Computed values

MgZn2O3 (Imm2), (010) surface, 9.8 Å film | r2SCAN | surface formation energy: 1.17 J/m^2
orthorhombic MgSrO2(001) (Pnma, #62), t_film = 17.1 Å | PBE | surface formation energy: 0.98 J/m^2
orthorhombic Ta2O5(010) (Pmmn, #59), t_film = 19.5 Å | r2SCAN | surface formation energy: 0.80 J/m^2
HfGeO4 (Cmmm), (100) surface, 6.6 Å film | PBE | surface formation energy: 0.60 J/m^2